DFT results

Nb6SnSb (Pm-3) was studied in PET-OMAD-S (machine-learned potential) (remark: doubtful: the cell and its end members may not have kept one structure), where its energy of mixing from Nb3Sn and Nb3Sb in the Pm-3n structure equals -4.458 meV/atom.